When Fe3PtNi4 (space group P4/mmm) (+1% uniaxial strain along [001]) is calculated with MACE-MPA-0 (machine-learned potential), the volume is 12.0 Å^3/atom.

We ran PET-MAD-S 1.6 (machine-learned potential) on anti-NiAs-type niobium nitride and found that its Voigt–Reuss–Hill shear modulus is 180.2 GPa, its E_VRH is 431.9 GPa, its C11 is 480.4 GPa, its C12 is 168.6 GPa, its C13 is 64.69 GPa and its C33 is 589.6 GPa. When NbN (phase not stated) is measured, the shear modulus is 156 GPa (isotropic average). When NbN (ε, hexagonal, P63/mmc) is measured, the Young's modulus is 480 GPa.

When Li2ClF (space group P4/mmm) is calculated with DFT (LDA), the Voigt–Reuss–Hill shear modulus is 35.63 GPa, the E_VRH is 87.03 GPa, the C11 is 106.5 GPa, the C12 is 23.05 GPa and the C13 is 24.51 GPa.

We ran PBE+SOC on cubic perovskite PbMoO3 (space group Pm-3m) and found that its D(E) averaged from about 0.2 eV below to about 0.2 eV above E_F is 0.448 states/eV per atom.